ωB97M-V/SMD//B3LYP-D4 predicts that the first transition state in the aqueous cleavage of the Sn-O bond of Sn(OH)3-OZn(OH)(H2O)2 (a cluster model of an oxide of In, Ga, Zn or Sn, such as IGZO or ITO) by HCl (3 further explicit waters, etchant at 1 mol/L, its parts already together, a path on which the metal first binds the new group; at this point: Sn-Cl forms) has a Sn-O Wiberg bond order (bond to the leaving group) of 0.50 and a Sn-Cl Wiberg bond order (forming bond) of 0.08.